Computed values

La3Au [P4/mmm]; r²SCAN; ΔEf -0.41 eV per atom
half-Heusler ZrRuSb; HSE06; cell volume per atom 20.7 Å^3/atom
In2Al2P3As [P-4m2], on the lattice of In2Ga2P3As; LDA; lowest q = 0 optical phonon frequency ν_opt (minus sign if imaginary) 49.66 1/cm
MoWAl4 [Cmmm]; HSE06; average DOS within approximately ±0.2 eV of the Fermi level 0.654 states/eV per atom
BeCu2SnTe4 [I-4]; MACE-MPA-0 (machine-learned potential); G_VRH 21.57 GPa; E_VRH 56.30 GPa; C11 65.64 GPa; C12 38.09 GPa; C13 39.27 GPa; C33 68.42 GPa
BiSbSTeSe [Cm]; r²SCAN+D3(BJ); cell volume per atom 29.4 Å^3/atom
MgBeCu2F8 [P-1]; PBEsol (remark: doubtful: the cell and its end members may not have kept one structure); ΔE_mix vs. P21/c MgCuF4 and P21/c BeCuF4 7.853 meV atom⁻¹
AgAl2S3I [Cm], on the lattice of AgGa2S3I; r²SCAN; lowest q = 0 optical phonon frequency ν_opt (minus sign if imaginary) 29.50 1/cm
β-Ge3N4; PBEsol; calculated bandgap energy 2.13 eV
SnPbSe4O12 [P-1]; r²SCAN; mean interatomic distance between lead and its 6 nearest neighbouring atoms 2.168 angstrom
LaAgPb [P63mc]; optPBE-vdW; cell volume per atom 28.2 Å^3/atom
AgInAl3 [I4mm]; HSE06; calculated bandgap energy 0.00 eV
CaCdBi [I4/mmm]; HSE06; B0 41 GPa
Ta3Mo5 [Cmmm]; PET-MAD-S 1.6 (machine-learned potential); cell volume per atom 16.5 Å^3/atom
Ga4P3N [Pm-3m]; PBEsol; calculated bandgap energy 0.00 eV
La3CoSn [Pm-3m], -0.8% biaxial strain in the (111) plane; PBEsol; average DOS within approximately ±0.2 eV of the Fermi level 0.761 states/eV per atom; E_strain 1.302 meV atom⁻¹; mean in-plane normal stress in the tension-positive convention -0.916 GPa